Calculated properties

MnO<sub>3</sub>Sb [#160], -3% biaxial strain in the (0001) plane, other dimensions held by DFT (PBEsol) → largest atomic spin magnetic moment 3.592 μ_B, E<sub>strain</sub> 22.94 meV per atom, average in-plane stress (tensile positive) -9.789 GPa